First-principles data

| crystal | symmetry | method | calculated band gap [eV] |
|---|---|---|---|
| rhombohedral B3O3N | #155 | HSE06 hybrid DFT | 6.12 |